LAK on r²SCAN geometries run on reduced-density amorphous InGaZnO4 (ρ = 5.53 g cm⁻³), O atom (bonded to 1 In, 1 Ga and 1 Zn; 3.68 Å from the defect) at an O vacancy (charge 0; the missing O was bonded to 1 In, 1 Ga and 1 Zn; nearest metals Zn at 1.4 Å, Ga at 1.7 Å, In at 1.9 Å, Zn at 2.8 Å and Zn at 3.4 Å) (remark: such values missed their lab check; a learned potential made the glass) finished: ¹⁷O quadrupole coupling constant (C_Q) = 3.82 MHz